Crystal; Symmetry; Theory; in-plane strain for the best simple symmetry-conserving match to (001)-oriented MgAl₂O₄ [%]
MnNiZn; I4mm; r²SCAN; 5.6
Co2FeSi; Fm-3m; r²SCAN; 2.1